ordered CoSn₀.₂₅Ge₁.₇₅ (P-43m)
functional: SevenNet-0 (machine-learned potential)
transverse speed of sound in a polycrystal: 1.250 km/s
elastic Debye temperature: 168.8 K

CoNi₃Mn₂ intermetallic (P3m1)
functional: PBEsol
transverse speed of sound in a polycrystal: 3.707 km/s
elastic Debye temperature: 564.5 K

Al₆As₇B (R3m)
functional: PBEsol
transverse speed of sound in a polycrystal: 3.271 km/s
elastic Debye temperature: 389.4 K

ordered Al₀.₅Ga₁.₅S₃ (P1)
functional: PBEsol
transverse speed of sound in a polycrystal: 2.704 km/s
elastic Debye temperature: 320.9 K

N₃PSr₄ (Cm)
functional: PBEsol
transverse speed of sound in a polycrystal: 2.392 km/s
elastic Debye temperature: 274.7 K

ordered Sn₀.₂Ge₀.₈ (Imma)
functional: PBEsol
transverse speed of sound in a polycrystal: 2.594 km/s
elastic Debye temperature: 292.6 K

Be2CdZnSe4 (Amm2)
functional: PBEsol
transverse speed of sound in a polycrystal: 2.460 km/s
elastic Debye temperature: 297.6 K

TaAgPd (Ama2)
functional: HSE06
transverse speed of sound in a polycrystal: 1.746 km/s
elastic Debye temperature: 232.3 K

In3AlGa2P5Bi (Cm)
functional: PET-OMAD-S+D3(BJ) (machine-learned potential)
transverse speed of sound in a polycrystal: 2.350 km/s
elastic Debye temperature: 272.9 K

Ag2CdGeTe3Se (Cm)
functional: PBEsol
transverse speed of sound in a polycrystal: 1.535 km/s
elastic Debye temperature: 166.1 K

Ti2W3C2N3 (P3m1)
functional: PBEsol
transverse speed of sound in a polycrystal: 4.277 km/s
elastic Debye temperature: 654.9 K

yttrium iridium silicide (Y₂IrSi) (Amm2)
functional: HSE06
transverse speed of sound in a polycrystal: 2.156 km/s
elastic Debye temperature: 257.4 K

Ni₂PtCo intermetallic (P4/mmm)
functional: HSE06
remark: doubtful: the cell isn't fully relaxed
transverse speed of sound in a polycrystal: 2.575 km/s
elastic Debye temperature: 367.2 K

NbAl intermetallic (P2₁/m)
functional: r2SCAN
transverse speed of sound in a polycrystal: 3.348 km/s
elastic Debye temperature: 436.1 K

Cd2SnS3 (Immm)
functional: PBEsol
transverse speed of sound in a polycrystal: 2.348 km/s
elastic Debye temperature: 283.5 K

TaPt2 (Immm)
functional: HSE06
transverse speed of sound in a polycrystal: 2.397 km/s
elastic Debye temperature: 319.1 K

Ti₂Ta₅W intermetallic (C2)
functional: EAM (force field)
transverse speed of sound in a polycrystal: 2.207 km/s
elastic Debye temperature: 283.2 K

tantalum zirconium titanium silicide (Ta₄ZrTi₃Si₄) (C2/m)
functional: PET-OMat-S (machine-learned potential)
transverse speed of sound in a polycrystal: 3.099 km/s
elastic Debye temperature: 405.6 K

In3GaS4 (Pm)
functional: PET-OMAD-S (machine-learned potential)
transverse speed of sound in a polycrystal: 1.957 km/s
elastic Debye temperature: 229.4 K

ordered ZnTe₀.₈₇₅S₀.₁₂₅ (P3m1)
functional: PET-OMat-S (machine-learned potential)
transverse speed of sound in a polycrystal: 2.080 km/s
elastic Debye temperature: 226.6 K

CdCu₂GeSe₂Te₂ (Fmm2)
functional: PBEsol
transverse speed of sound in a polycrystal: 1.929 km/s
elastic Debye temperature: 219.7 K

Cl₂Cu₂I₂Zn (Cmm2)
functional: PET-OMat-S+D3(BJ) (machine-learned potential)
transverse speed of sound in a polycrystal: 1.607 km/s
elastic Debye temperature: 182.7 K

Al₂Bi₃GaH₃Rb₃ (R3)
functional: MACE-MPA-0 (machine-learned potential)
transverse speed of sound in a polycrystal: 1.405 km/s
elastic Debye temperature: 152.7 K

Mg₂Se₃TeZn₂ (Pm)
functional: PBEsol
transverse speed of sound in a polycrystal: 2.031 km/s
elastic Debye temperature: 230.2 K

Sm6ZnCu2Al3 (Cmmm)
functional: PET-OMat-S (machine-learned potential)
transverse speed of sound in a polycrystal: 1.847 km/s
elastic Debye temperature: 213.9 K

Li₂Rb₂SeTe (Imma)
functional: PET-OMat-S (machine-learned potential)
transverse speed of sound in a polycrystal: 1.795 km/s
elastic Debye temperature: 190.0 K

BrFr₂I₅Rb₄ (C2/m)
functional: PBEsol
transverse speed of sound in a polycrystal: 1.105 km/s
elastic Debye temperature: 99.57 K

V₃CoIr₂ intermetallic (C2/m)
functional: PBEsol
transverse speed of sound in a polycrystal: 2.913 km/s
elastic Debye temperature: 415.8 K

BeSSeTeZn₂ (Cm)
functional: PET-OMat-S (machine-learned potential)
transverse speed of sound in a polycrystal: 2.562 km/s
elastic Debye temperature: 302.5 K

magnesium zinc cadmium telluride (MgZn₂Cd₂Te₅) (P1)
functional: PET-OMat-S (machine-learned potential)
transverse speed of sound in a polycrystal: 1.784 km/s
elastic Debye temperature: 184.9 K

Al₃Co₃Li₃Nb₂V (Imm2)
functional: PET-OMat-S+D3(BJ) (machine-learned potential)
transverse speed of sound in a polycrystal: 4.122 km/s
elastic Debye temperature: 588.3 K

CrB-type BV
functional: r2SCAN
transverse speed of sound in a polycrystal: 6.569 km/s
elastic Debye temperature: 1035 K